{"compound": "α-N3Na", "method": "r2SCAN meta-GGA", "total energy with respect to the R-3m structure [meV atom⁻¹]": -1.73}
{"compound": "InS2Tl", "space_group": "I4/mcm", "method": "PET-OMat-S (machine-learned potential)", "total energy with respect to the R-3m structure [meV atom⁻¹]": 0.10}